Computed values

[LAK on r2SCAN geometries] amorphous InGaZnO4 of low density (4.75 g/cm³), O atom (bonded to 1 In and 2 Zn; 3.65 Å from the defect) at interstitial H (charge -1; as H on metal; nearest metals In at 1.8 Å, Ga at 2.8 Å, In at 3.1 Å, In at 3.1 Å and Zn at 3.2 Å) (remark: such values missed their lab check; a learned potential made the glass; usually not the lowest form at this charge): ¹⁷O quadrupole coupling C_Q (eQV_zz/h) = 5.21 MHz